Computed values

Task: estimate the rSCAN result for triclinic ordered CuIn$_{0.5}$Al$_{0.5}$SSe in P1.
Answer: average electron effective mass 0.15 m₀

Q: What does PET-OMat-S (machine-learned potential) give for hexagonal KNbS$_{2}$ in P$\bar{6}$m2?
A: The compression modulus is 73 GPa.